| Crystal | Symmetry | Theory | CBM effective mass [m_e] |
|---|---|---|---|
| CaZn2SSe2 | I-4m2 | PBEsol | 0.18 |